Calculated properties

Compound & System & Functional & Remark & Electron binding energy of occupied level 31, numbered downward from the highest with degenerate levels taken together [eV] & Electron binding energy of occupied level 32, numbered downward from the highest with degenerate levels taken together [eV] & Electron binding energy of occupied level 33, numbered downward from the highest with degenerate levels taken together [eV] & Electron binding energy of occupied level 34, numbered downward from the highest with degenerate levels taken together [eV] & Electron binding energy of occupied level 35, numbered downward from the highest with degenerate levels taken together [eV] & Electron binding energy of occupied level 36, numbered downward from the highest with degenerate levels taken together [eV] \\
\hline
gaseous NiCl2(NHMe2) & name: dichloro(dimethylamine)nickel & G0W0@ωB97X-D3(BJ)//ωB97X-D3(BJ) & not checked against measurements & 18.3 & 22.4 & 23.7 & 23.9 & 24.3 & 30.0 \\